First-principles data

At the a collision-limit estimate on PBE0-D3(BJ) level, the gas-phase reaction CoI3 → CoI2 + I (remark: not checked against measurements; a ground state's spin is unsure; spin-orbit coupling is treated only roughly) shows a log10(k∞,max/s⁻¹) at 200 °C of 5.1, a log10(k∞,max/s⁻¹) at 300 °C of 6.8 and a log10(k∞,max/s⁻¹) at 400 °C of 8.1. At the HISS level, a Si self-interstitial (Siᵢ) in β-Si₃N₄ (P6₃/m) (total spin moment of 0 μB in the 0 charge state and 1 μB in the -1 charge state) (remark: the spin is unsure; a lower electronic state was found; such values missed their lab check) shows a reorganization energy in charge state 0, from the optimized geometry of charge state -1 of 1.32 eV and a reorganization energy in charge state -1, from the optimized geometry of charge state 0 of 1.64 eV. According to r2SCAN, amorphous indium gallium oxide (In:Ga = 1:1 in atomic ratio) with interstitial hydrogen (sample-averaged value) (remark: a learned potential made the glass; the activation energy is too high, to judge by measurements) has an activation energy for long-range migration out of the deepest trap site, charge +1 of 1.46 eV. According to PBEsol, tetragonal (P42/nmc) HfO2 with Al on 6.25% of the cation sites, Y on 6.25% of the cation sites and compensating vacancies on 3.12% of the O sites (stress-free, one quasi-random Hf28Al2Y2O62 cell) (remark: not checked against measurements; the tetragonal cell is distorted, and is tetragonal only on average) has a mean electronic dielectric constant of 4.94. According to LAK on r2SCAN geometries, an In atom (bonded to 4 O; 3.80 Å from the defect) at an O vacancy (charge +2; the missing O was bonded to 2 In, 1 Ga and 1 Zn; nearest metals Zn at 2.0 Å, In at 2.4 Å, Ga at 2.6 Å, In at 2.8 Å and Zn at 3.2 Å) in amorphous InGaZnO₄ generated with a cooling rate of 3 K/ps (remark: such values missed their lab check, which had only other elements; a learned potential made the glass) has a C_Q(¹¹⁵In) of -211 MHz. According to B3LYP-D4/C-PCM with no outer waters, aqueous [In(C3H5O3)(H2O)4]²⁺ (octahedral, singlet, ligand bound by 1 alcohol OH and 1 carboxyl O, protonated at coordinated alcohol O; ligand, in any protonation state: L-lactate) has a maximum harmonic vibrational wavenumber of 3794 cm-1. According to HSE06, an adatom of H on the S face on free-standing monolayer MoSSe (Janus 2H) (remark: such sites, shapes and spins missed their lab check) has a M_tot (spin only, q = +1) of 0.0 Bohr magnetons, a d_NN(H–S), q = +1 of 1.35 Å, a height of hydrogen above the surface atomic plane of the 2D layer (charge state +1) of 1.26 Å, a net Bader charge of H in the +1 charge state of 0.10 e, a M_tot (spin only, q = 0) of 1 Bohr magnetons and a d_NN(H–S), q = 0 of 1.38 Å. According to RPBE//rev-vdW-DF2, CH₃CH(CH₃)OH* → CH₃C(CH₃)OH* + H* on Cu(111) (remark: the saddle is mainly another motion than the bond's breaking) has a transition-state energy referenced to the vapour-phase reactant of 1.59 eV. According to r2SCAN, ZB AlN containing 4.17% magnesium and 4.17% titanium (cation basis) (fully relaxed, single Al₄₄Mg₂Ti₂N₄₈ SQS) (remark: not checked against measurements) has a relative energy with respect to the wurtzite phase of 62.2 meV per formula unit. According to ωB97M-V//ωB97X-D3(BJ), the gas-phase dissociation CoMe(CO)4 → CoMe(CO)3 + CO (remark: not checked against measurements; a ground state's spin is unsure) has an energy required to break the bond at T = 0 K of 1.07 eV. According to r2SCAN + a Boltzmann size-effect model, NiAs-type AuSn (J ∥ [112̄0] on (0001), single crystal, Fuchs-Sondheimer-type diffuse surfaces with p = 0) (remark: not checked against measurements; its bulk resistivity comes from a calculation that missed its lab check) has a resistivity at 295 K for a film thickness of 5 nm of 24.1 μΩ-cm, a resistivity at 295 K for a film thickness of 10 nm of 17.4 μΩ-cm and a resistivity at 295 K for a film thickness of 20 nm of 14.0 μΩ-cm. At the r2SCAN + SOC + Boltzmann transport with a constant mean free path level, Au2InGa2 (P63/mmc) (r2SCAN structure) (remark: not checked against measurements) shows a transverse Lorentz-force magnetoresistance Δρ/ρ (mean over three axes, B × MFP = 100 T nm) of 2.4 %, a transverse Lorentz-force magnetoresistance Δρ/ρ (mean over three axes, B × MFP = 1000 T nm) of 64 %, an ordinary (orbital) longitudinal magnetoresistance averaged over three axes at a field–mean-free-path product of 100 T nm of 0.49 % and an ordinary (orbital) longitudinal magnetoresistance averaged over three axes at a field–mean-free-path product of 1000 T nm of 9.8 %. At the ωB97M-V/SMD//B3LYP-D4 level, the B-O bond-breaking reaction in wet etching of borosilicate glass (modeled as a B(OH)₂-OSi(OH)₃ cluster) by aqueous OH⁻ (plus 3 explicit H2O, etchant conc. 1 M, proceeding associatively) (remark: this method missed its lab check) shows a Gibbs energy change ΔG for forming the prereaction complex from the separated reactants at 25 °C of -24.1 kJ mol⁻¹, a ΔG at 25 °C from the separated reactants to the first transition state (B–O bond formation with hydrogen transfer) of 16.7 kJ mol⁻¹, a ΔG of the adduct intermediate with respect to the separate reactants at 25 °C of -32.2 kJ mol⁻¹, a Gibbs energy at 25 °C of the second transition state, where the boron–oxygen bond breaks, referenced to infinitely separated reactants of 12.2 kJ mol⁻¹ and a free energy of the product complex with respect to the isolated reactants at 25 °C of -28.5 kJ mol⁻¹. At the r2SCAN level, an In atom (with a share of the trapped electrons; neighbours O at 2.14, 2.15, 2.21 and 2.41 Å; nearest metal Ga at 2.67 Å; 1.85 Å from the defect) at an O vacancy holding one H (charge -1; as H on metal; the missing O was bonded to 2 In and 1 Ga; nearest metals Ga at 1.6 Å, In at 1.9 Å, In at 2.3 Å, In at 3.2 Å and Zn at 3.3 Å) in In-Ga-Zn oxide (amorphous, 1:2:1 metal atomic ratio) (remark: not checked against measurements; a learned potential made the glass; metals trap two of the electrons, and in HSE06 such forms are almost never as stable as charge +1; without the cell's charged background, about 0.2 eV higher per unit of positive charge; with the core hole its sign may differ) shows an initial-state ΔBE(In 1s) vs. the In mean in the defect-free film of 0.19 eV and an initial-state contribution to the In 1s binding energy shift, referenced to the same atom with no defect present of 0.36 eV. At the r2SCAN level, an extra Al atom adsorbed on the terminating Al layer of CsCl-type RuAl(100) (ideal bulk truncation, energetically most favorable termination) (remark: this method missed its lab check on pure metals' adatoms; uses lower magnetic states in which it wasn't relaxed) shows a migration barrier of 0.41 eV and an E_a of diffusion, formation energy included, stoichiometric crystal at 300 °C of 2.60 eV. At the r2SCAN+rVV10 level, the etch step (*Si)2SiCl2 → the surface without it + SiCl2(g) (SiCl2 leaving; once the site has reacted with 1 HCl) on Si(111) covered by 1 ML Cl (one per top Si atom) (lateral cell area of 1.15 nm²) (remark: this method missed its lab check on desorption; includes the strain of a crowded layer) shows an energy of reaction with the products at infinite separation of 2.18 eV and an E_des of the gaseous product of 0.39 eV.